{"compound": "KSbF₆", "space_group": "R3̄", "method": "SevenNet-0 (machine-learned potential)", "lowest zone-center optical phonon frequency (negative if imaginary) [cm⁻¹]": 34.82}